* Pb4Hf3TiO12 in R3: MPB, on r²SCAN with the gap of HSE06 minimum center-to-center spacing of two waveguides at a wavelength of 532 nm 651 nm